First-principles data

With HSE06, we obtain for Se substituting for Sb in orthorhombic In4GaP3Sb2 (F222) (1 out of 6) (remark: doubtful: it includes the strain energy of another functional's geometry) a substitution energy of -0.27 eV.
Calculations on Y substituting for Sc (next to 4 Ga, 3 Pd and 1 Rh) in rhombohedral Sc4RhPdGa2 (R-3m) (1 out of 16) with HSE06 yield a substitution energy of 0.23 eV.
With GGA-PBEsol, we obtain for O substituting for N in trigonal TiMoN2 (P-3m1) (1 out of 18) a substitution energy of -1.65 eV.
Calculations on Hf substituting for U in hexagonal UReB3 (P63/mmc) (1 out of 6) with GGA-PBEsol yield a substitution energy of -0.02 eV.
Calculations on Cd substituting for Nb in C15 NbCo2 (Fd-3m) (1 in 8) with AM05 (remark: doubtful: it includes the strain energy of another functional's geometry) yield a substitution energy of 2.08 eV.
With GGA-PBEsol, we obtain for Cd substituting for Ta in M-yttrium tantalate (1 out of 4) a substitution energy of 12.10 eV.
Calculations on As substituting for O (2-fold site) in trigonal Ba5V5O14 (P-3m1) (1 out of 14) with WC (remark: doubtful: it includes the strain energy of another functional's geometry) yield a substitution energy of 4.42 eV.
Calculations on Sn substituting for Zr in monoclinic zirconium disilicide (C2/c) (1 out of 10) with r²SCAN yield a substitution energy of 5.25 eV.
Calculations on Ti substituting for Nb (next to 8 Nb) in tetragonal Nb3Rh (P4/mmm) (1 out of 24) with r²SCAN yield a substitution energy of 0.07 eV.
Calculations on Lu substituting for Y in orthorhombic Y2CuO4 (Cmce) (1 out of 8) with MACE-MPA-0 (machine-learned potential) yield a substitution energy of -0.31 eV.
With r²SCAN, we obtain for vanadium substituting for Nb in rhombohedral Ti3NbN (R-3m) (1 out of 7) a substitution energy of 0.18 eV.
Calculations on Bi substituting for Mo in rhombohedral Ti4MoC4N (R-3m) (1 out of 4) with LDA (remark: doubtful: it includes the strain energy of another functional's geometry) yield a substitution energy of 8.46 eV.